First-principles data

ωB97M-V/SMD//B3LYP-D4 gives the first transition state in the aqueous cleavage of the Ge-O bond of Ge(OH)3-OSiH3 (a cluster model of SiGe's oxide) by F⁻ (1 further explicit water, etchant at 1 mol/L, associative path; at this point: Ge-F forms) a bond order (Wiberg) of the Ge–O linkage to the departing fragment of 0.71, a central Ge atomic charge (IAO) of 1.76 e, a charge of the departing O atom in the intrinsic atomic orbital basis of -0.99 e and a Wiberg bond index of the forming Ge–F bond of 0.11.
ωB97M-V/SMD//B3LYP-D4 gives the second transition state in the aqueous cleavage of the Ge-O bond of Ge(OH)3-OSiH3 (a cluster model of SiGe's oxide) by OH⁻ (1 further explicit water, etchant at 1 mol/L, associative path; at this point: Ge-O breaks) a bond order (Wiberg) of the Ge–O linkage to the departing fragment of 0.14, a central Ge atomic charge (IAO) of 1.75 e and a charge of the departing O atom in the intrinsic atomic orbital basis of -1.07 e.
ωB97M-V/SMD//B3LYP-D4 predicts that the third transition state in the aqueous cleavage of the Ge-O bond of GeF3-OSi(OH)3 (a cluster model of a silicate of Ge) by HF2⁻ (3 further explicit waters, etchant at 1 mol/L, associative path; at this point: 3 H transfers) has a bond order (Wiberg) of the Ge–O linkage to the departing fragment of 0.43, a central Ge atomic charge (IAO) of 1.86 e and a charge of the departing O atom in the intrinsic atomic orbital basis of -0.88 e.